NiAg, (110) film, about 8 Å thick / DFT-PBE / net magnetization 0.19 μB per atom
trigonal AgCl₂Na (No. 156), cadmium substituting for sodium (Cd_Na) (site 2 of 3), 11.1% Cd / DFT (r2SCAN) / maximum local spin moment 0.343 μ_B
rhombohedral AlLa₂O₆Sc (No. 148) / DFT-PBE (remark: doubtful) / hole conductivity effective mass (directional harmonic mean) 1.006 m0
monoclinic ordered Li₂CdSi₀.₅Ge₀.₅O₄ (No. 6) / MACE-MPA-0 (machine-learned potential) / arithmetic mean of the Voigt and Reuss shear moduli 38.23 GPa / VRH Young's modulus 98.85 GPa / Γ-point frequency of the computational cell's topmost phonon branch 844.1 cm^-1 / alloy formation enthalpy from the Pmn21 parent compounds Li₂CdGeO₄ and Li₂CdSiO₄ 1.072 meV per atom
orthorhombic MgO₆Sn₅ (No. 25) / r²SCAN+D3(BJ) / ΔHf -1.58 eV/atom
Cd5S4Te (R3m) / Stillinger-Weber (force field) / arithmetic mean of the Voigt and Reuss shear moduli 34.67 GPa / VRH Young's modulus 86.72 GPa / C11 106.9 GPa / C12 35.27 GPa / C13 31.74 GPa / C33 110.3 GPa
monoclinic Cd₃Mg₃S₈Se₄Zn₆ (No. 8) / DFT-PBEsol / avg. distance from S to its 4 NNs 2.409 Å / avg. distance from Se to its 4 NNs 2.522 Å
(0001)-oriented hexagonal Ir₃Pt surface (No. 194), 6.7 Å film / DFT-PBEsol / nearest-neighbor distance averaged over all atoms 2.692 Å / film thickness measured between the outermost atomic centers 4.481 Å / separation of the closest pair of atoms 2.685 Å
Mg2Cd3Te5 (R3m), (11-20) surface, 6.9 Å film / SevenNet-0 (machine-learned potential) / surface formation energy 0.24 J/m2
cubic perovskite strontium titanate, phosphorus substituting for oxygen (P_O), 1 in 24 / DFT (r2SCAN) / total magnetic moment per cell 1 μ_B / maximum local spin moment 0.330 μ_B
hexagonal Cr₃N₈Ta₄W (No. 187) / MS2 / D(E) averaged from about 0.4 eV below to about 0.4 eV above EF 0.264 states/eV per atom / spin polarization near EF 70.92 % / maximum local spin moment 1.470 μ_B
Ti2SnN3Br (P4/mmm), neutral N vacancy (5-fold site), 28-atom cell / revPBE / D(E) averaged from about 0.4 eV below to about 0.4 eV above EF 0.451 states/eV per atom
cubic aluminum antimonide (AlSb) (No. 216), (110) surface plane, 19.5 Å film / hybrid DFT (HSE06) / EA 4.02 eV [observed: electron affinity 3.6 eV (single crystal, (110) face, 300 K)]
(100)-oriented orthorhombic MnP₂V surface (No. 31), 9.2 Å film / AM05 (remark: doubtful) / work function Φ 4.44 eV
tetragonal ordered YTiGe₀.₅Si₀.₅ (No. 99), tin substituting for germanium (Sn_Ge), 1 in 4 / LAK / D(E) averaged from about 0.4 eV below to about 0.4 eV above EF 0.895 states/eV per atom
HgCd2S2Se (P3m1), (11-20) surface, 4.3 Å film / DFT-PBE / EA 4.05 eV